Q: What does DFT (r2SCAN) give for Zn3SeTe2 (space group P3m1)?
A: The electron effective mass is 0.13 m0.

Task: estimate the DFT-PBE result for ordered Mg0.375Cd0.375Zn0.25S (space group No. 12) (4.5 GPa) (remark: doubtful).
Answer: electron effective mass 0.27 m0

Task: estimate the AM05 result for strontium zirconium tin oxide (Sr2ZrSnO6) (space group No. 83) (ε_biax = +2% in the (001) plane, all other strains zero).
Answer: electron effective mass 0.43 m0

Q: What does DFT-PBEsol give for B2CS (space group No. 160)?
A: The electron effective mass is 0.35 m0.

Task: estimate the DFT-PBEsol result for niobium nitride (NbN) (space group No. 109) (remark: doubtful: the gap is so narrow that the bands may be inverted).
Answer: electron effective mass 0.46 m0

Q: What does DFT-PBE give for potassium copper niobium selenide (KCu2NbSe4) (space group No. 40) (ε_biax = -0.8% in the (001) plane) (remark: doubtful)?
A: The electron effective mass is 1.43 m0.

Task: estimate the DFT-PBE result for YPS4 (space group No. 82).
Answer: electron effective mass 2.30 m0

Task: estimate the PBE+D3(BJ) result for Sn3SSe5 (space group No. 156).
Answer: electron effective mass 0.28 m0

Task: estimate the DFT-PBE result for ordered Ba0.5Ca0.5TiO3 (space group No. 44) (ε_biax = +2% in the (100) plane).
Answer: electron effective mass 0.94 m0

Task: estimate the DFT (r2SCAN) result for cesium yttrium silver fluoride (Cs2YAgF6) (space group No. 225) (ε_biax = +4.5% in the (110) plane).
Answer: electron effective mass 0.56 m0

Task: estimate the DFT-PBE result for magnesium zinc oxide (MgZn5O6) (space group No. 156).
Answer: electron effective mass 0.18 m0

Task: estimate the GLLB-SC result for cubic perovskite BaTiO3 (+2% [001] uniaxial strain).
Answer: electron effective mass 0.75 m0
When unstrained BaTiO3 (phase not stated) is measured, the electron mass is 10 m_e (smallest effective mass, slightly oxygen-deficient).

Q: What does DFT (LDA) give for 27R-SiC (-1% [1-100] uniaxial strain)?
A: The electron effective mass is 0.39 m0.
When unstrained SiC (phase not stated) is measured, the electron mass is 0.6 m_e.

Q: What does r²SCAN+rVV10 give for potassium lutetium iodide (K3LuI6) (space group No. 225)?
A: The electron effective mass is 0.40 m0.

Q: What does DFT-PBEsol give for CsCu2I3 (space group Cmcm) (+1.5% biaxial strain in the (010) plane)?
A: The electron effective mass is 0.25 m0.

Task: estimate the GLLB-SC result for ordered Sn0.5Si0.5O2 (space group No. 113).
Answer: electron effective mass 0.33 m0

Q: What does mBJ give for MgCdPb2O4 (space group Pm) (+3.6% shear strain between [001] and [010])?
A: The electron effective mass is 0.65 m0.

Task: estimate the PBEsol+U result for Mg3Zn2CdS3Se3 (space group No. 157) (+2.4% [0001] uniaxial strain).
Answer: electron effective mass 0.16 m0

Q: What does RPBE give for Ga6AlP3As4 (space group No. 160) (ε_biax = +2% in the (0001) plane)?
A: The electron effective mass is 0.19 m0.

Task: estimate the DFT-PBE result for potassium bismuth zirconium oxide (KBiZr2O6) (space group No. 12) (ε_biax = -0.75% in the (010) plane).
Answer: electron effective mass 1.37 m0

Q: What does DFT-PBE give for GeSi2O6 (space group No. 5) (ε_biax = +1.6% in the (001) plane)?
A: The electron effective mass is 0.55 m0.

Task: estimate the DFT (r2SCAN) result for KLaTi2O6 (space group Fm-3m) (on the lattice of KLaHf2O6).
Answer: electron effective mass 0.70 m0

Task: estimate the TPSS result for Be3CS (space group No. 156) (remark: doubtful).
Answer: electron effective mass 0.36 m0

Task: estimate the DFT-PBEsol result for CuPt-ordered Ga0.5Al0.5As (-0.75% [0001] uniaxial strain).
Answer: electron effective mass 0.06 m0